When Na$_2$Ag$_3$MgTe$_4$ (P$\bar{3}$m1, #164) is calculated with r²SCAN, the ρ is 5.40 g/cm3, the energy above the convex hull of competing phases is 27 meV/atom, the cohesive energy is 2.75 eV atom⁻¹ and the N(E$_F$) is 0.56 per eV per atom. We ran r²SCAN on MgNi (P4/nmm, #129) and found that its ρ is 4.59 g/cm3, its cohesive energy is 3.16 eV atom⁻¹ and its N(E$_F$) is 0.742 per eV per atom. We ran r²SCAN on Y3GeTe2 (I4/mmm) and found that its ρ is 5.81 g/cm3, its energy above the convex hull of competing phases is 57 meV/atom, its cohesive energy is 4.92 eV atom⁻¹ and its N(E$_F$) is 0.36 per eV per atom. When CsCa$_3$O (P4/nmm, #129) is calculated with r²SCAN, the ρ is 2.01 g/cm3, the energy above the convex hull of competing phases is 285 meV/atom, the cohesive energy is 2.96 eV atom⁻¹ and the N(E$_F$) is 0.54 per eV per atom. When Th2TiN3 (Immm) is calculated with r²SCAN, the ρ is 10.14 g/cm3, the energy above the convex hull of competing phases is 39 meV/atom, the cohesive energy is 6.92 eV atom⁻¹ and the N(E$_F$) is 0.36 per eV per atom. We ran r2SCANh on HgTi$_{15}$O$_{32}$ (C2/m, #12) (no spin) and found that its ρ is 4.70 g/cm3. We ran r²SCAN on Zr4C3Bi2 (P-3m1) and found that its ρ is 8.06 g/cm3, its cohesive energy is 6.40 eV atom⁻¹ and its N(E$_F$) is 0.178 per eV per atom. When Lu$_3$BiS$_6$ (C2/m, #12) is calculated with r2SCAN+rVV10, the ρ is 6.24 g/cm3, the energy above the convex hull of competing phases is 102 meV/atom and the cohesive energy is 5.24 eV atom⁻¹. We ran r²SCAN on Cd$_2$Zn$_3$O$_5$ (Pna2$_1$, #33) and found that its ρ is 6.20 g/cm3, its energy above the convex hull of competing phases is 32 meV/atom and its cohesive energy is 3.51 eV atom⁻¹. We ran r²SCAN on RbGaSe$_2$ (C2/c, #15) and found that its ρ is 4.29 g/cm3, its energy above the convex hull of competing phases is -69 meV/atom and its cohesive energy is 3.31 eV atom⁻¹. When RbLa$_2$Te$_3$ (P6$_3$/mmc, #194) is calculated with r2SCAN+rVV10, the ρ is 5.45 g/cm3, the energy above the convex hull of competing phases is 13 meV/atom, the cohesive energy is 4.56 eV atom⁻¹ and the N(E$_F$) is 0.35 per eV per atom. We ran r²SCAN on Li$_{12}$CH$_{16}$ (I$\bar{4}$3m, #217) and found that its ρ is 0.70 g/cm3, its energy above the convex hull of competing phases is 95 meV/atom and its cohesive energy is 2.54 eV atom⁻¹. When CsSc$_5$Hf$_2$Te$_{12}$ (C2/m, #12) is calculated with r2SCAN+rVV10, the ρ is 5.33 g/cm3, the energy above the convex hull of competing phases is 31 meV/atom and the cohesive energy is 4.57 eV atom⁻¹. When CeZr$_5$N$_8$ (Pmn2$_1$, #31) is calculated with r²SCAN, the ρ is 6.47 g/cm3, the energy above the convex hull of competing phases is 30 meV/atom and the cohesive energy is 6.81 eV atom⁻¹. When RuP2O6 (C2/c) is calculated with r²SCAN, the ρ is 3.97 g/cm3, the energy above the convex hull of competing phases is 103 meV/atom and the cohesive energy is 5.18 eV atom⁻¹. In experiments on PbSnS2 (teallite, Pnma), the density is 6.36 g/cm³. When PbSnS$_2$ (Pm, #6) is calculated with vdW-DF3-opt2, the ρ is 6.46 g/cm3 and the energy above the convex hull of competing phases is 15 meV/atom.